Calculated properties

(110)-oriented CsCl-type TiRu surface, 12.9 Å slab by r2SCAN → electron work function 4.5 eV
ScGe2SbS5 (P3m1), sheet, 2 layers by rev-vdW-DF2 (remark: doubtful) → electron work function 6.6 eV
(11-20)-oriented FeMgB4 surface (No. 191), 9.0 Å slab by PBEsol → electron work function 4.3 eV
(101)-oriented CuTh2 surface (No. 140), 8.9 Å slab by r2SCAN → electron work function 3.2 eV
ordered W0.5Mo0.5S1.5Te0.5, point defect Ta_W in a sheet, 25% Ta substitution by PBEsol (remark: doubtful) → electron work function 5.8 eV
(10-10)-oriented MnNi surface (No. 166), 6.3 Å slab by r2SCAN (remark: doubtful) → electron work function 4.8 eV
(10-10)-oriented Al2NP surface (No. 166), 4.6 Å slab by PBE+D3(BJ) → electron work function 4.8 eV
(0001)-oriented GaCu3 surface (No. 194), 8.5 Å slab by PW91 → electron work function 4.6 eV
TaHfSe2Te2 (No. 6), nanosheet, 1 layer thick by rev-vdW-DF2 (remark: doubtful) → electron work function 4.6 eV
PtCu3 (Pm-3m), (111) surface, 10.8 Å film by optB88-vdW → electron work function 5.3 eV
MoTaS4 (No. 6), nanosheet, 1 layer thick by LDA → electron work function 6.2 eV
CaSi, film with its surfaces parallel to the (001) planes, ca. 10 Å thick, outermost calcium exchanged for scandium by PBEsol → electron work function 3.8 eV
(111)-oriented L12 In3Y surface, 7.9 Å slab by r2SCAN → electron work function 3.9 eV
(100)-oriented NbTiSi2 surface (No. 71), 7.2 Å slab by PBEsol → electron work function 4.0 eV
(100)-oriented B3As2Sb surface (No. 44), 5.2 Å slab by PBE → electron work function 5.2 eV
(11-20)-oriented AlTi surface (No. 187), 5.7 Å slab by PBEsol → electron work function 3.5 eV